[PBEsol] tetragonal Cd4HgTe5 (I-4m2), neutral Hg on the Cd site (HgCd) (site 1 of 2), 30-atom host supercell, chemical potentials taken from the elemental phases: formation energy E_f = 0.49 eV